First-principles data

Compound & Symmetry & Theory & Result \\
\hline
Cs2Pm2ZrS6 & C2/m, No. 12 & r²SCAN+rVV10 shifted to the HSE06 gap & refractive index along c* at a wavelength of 589 nm 2.24; refractive index along the a axis at 589 nm 2.43; refractive index n_b at 589 nm 2.44 \\
K3LiNiO4 & C2/c, No. 15 & r²SCAN+U shifted to the HSE06 gap & static index of refraction (electronic only) 2.17; high-frequency dielectric constant 4.70; n(589 nm) 1.53; long-wavelength birefringence 0.517; optical anisotropy Δn (589 nm) 0.687; direct optical absorption onset E_onset at 1 μm⁻¹ 1.50 eV \\
C12H22Si2 & P21/c, No. 14 & r²SCAN+rVV10 & E_f -0.16 eV atom⁻¹ \\
EuGaTeO6 & P312, No. 149 & r²SCAN shifted to the HSE06 gap & direct optical absorption onset E_onset at 1 μm⁻¹ 3.32 eV; theoretical E_onset − E_g 0.06 eV; direct optical absorption onset E_onset at 10 μm⁻¹ 3.37 eV; α_dir(589 nm) 0.00 per μm; limiting efficiency of a 0.5-micrometre-thick solar cell based on the direct absorption spectrum 2.1 % \\